formula & case & theory & remark & total spin population on the O atoms [electrons] & total spin population on the Si atoms [electrons] & total spin population on the Zr atoms [electrons] \\
\hline
low quartz (SiO2) & Zr_Si-Zr_Si, -1 charge state, S = 1/2, symmetry close to C1 & PBEsol on HSE06 geometries & a lower, rearranged state exists & 0.34 & 0.02 & 0.65 \\